First-principles data

## orthorhombic TaWTcC₂N (space group Amm2)
PBEsol results
B0: 388 GPa

## rhombohedral KHf₃TaC₃S₂(0001) (space group R3m)
the study of adsorption in HSE06+D4 (starting from r²SCAN's structures) results
remark: on one of two sides that nearly tie
O adsorption energy (HSE06+D4): 1.92 eV

## tetragonal Cu₂MgSnTe₄ (space group I4̄2m), point defect Ni_Cu
the study of a defect (r²SCAN+rVV10, against HSE06's band edges) results
mid-gap defect formation energy in the most favourable chemical-potential limit: 0.81 eV

## orthorhombic Pt₄CuAg₂Au₅ (space group Amm2)
r2SCAN results
calculated VBM–CBM gap: 0.0 eV

## Li3Mo4O8 (space group P2)
r²SCAN+U results
formation energy from the elements: -2.0 eV/atom

## orthorhombic silver indium sulfide
HSE06 results
magnetization M: 0.0 Bohr magnetons per atom

## orthorhombic BaPtTe₂ (space group Cmcm)
HSE06 results
calculated min. direct gap: 0.20 eV
bandgap calculated with spin–orbit coupling (SOC): 0.07 eV

## hexagonal NbAs (niobium arsenide) (space group P6̄m2), (202̄1) surface
r2SCAN results
surface formation energy: 2.0 J m-2

## tetragonal Ta₄RePt₂(001) (space group P4/nmm)
r2SCAN results
surface formation energy: 2.1 J m-2

## orthorhombic SrAg₂SiSe₄ (space group I222), point defect Hᵢ
a hydrogen-like model (on r²SCAN+rVV10's band mass) results
remark: a hydrogen-like estimate
acceptor level above the VBM: 0.03 eV
deepest defect level measured from the nearest band edge: 0.03 eV

## trigonal CaMg₃Te₄ (space group P3̄m1)
r²SCAN+rVV10 results
B0: 27 GPa

## hexagonal Al₃TaN₄(101̄0) (space group P6₃/mmc)
r2SCAN results
work function: 3.2 eV

## monoclinic Li₂GeO₃ (lithium metagermanate) (space group C2/m), (101̄) surface
r2SCAN results
surface formation energy: 0.9 J m-2

## rhombohedral Sc₈C₄N (space group R3̄m)
r2SCAN results
formation energy from the elements: -0.8 eV/atom

## InTiTaO6 (space group P312)
r2SCAN results
formation energy from the elements: -2.8 eV/atom

## hexagonal Ta₂C (tantalum hemicarbide) (space group P6₃/mmc), (202̄1) surface
r2SCAN results
work function: 4.7 eV